DFT results

LiNbO2 in P63/mmc, +3% uniaxial strain along [11-20], other dimensions held by MN12-SX → calculated Eg (direct) 2.237 eV